First-principles data

low-density amorphous InGaZnO4 (4.75 g/cm³), In atom (with a share of the trapped electrons; neighbours O at 2.12, 2.15, 2.18 and 2.32 Å; nearest metal Ga at 2.81 Å; 1.89 Å from the defect) at an O vacancy (charge 0; the missing O was bonded to 1 In and 2 Ga; nearest metals Ga at 1.5 Å, In at 1.9 Å, Ga at 2.7 Å, Zn at 3.2 Å and Zn at 3.3 Å)
functional: HSE06 ΔSCF on r²SCAN geometries
remark: not checked against measurements; a learned potential made the glass
indium 3d core-level binding energy minus its mean value in the film without defects: -0.28 eV

amorphous InGaZnO_x (In/Ga/Zn molar ratio 3/1/2), In atom (neighbours O at 2.06, 2.12, 2.17, 2.20 and 2.25 Å; nearest metal Zn at 3.04 Å; 2.66 Å from the defect) at interstitial H (charge +1; as a hydroxyl; nearest metals Zn at 2.4 Å, In at 2.7 Å, In at 2.7 Å, In at 2.7 Å and Ga at 3.4 Å)
functional: r²SCAN ΔSCF
remark: not checked against measurements; a learned potential made the glass; without the cell's charged background, about 0.2 eV higher per unit of positive charge
indium 3d core-level binding energy minus its mean value in the film without defects: -0.02 eV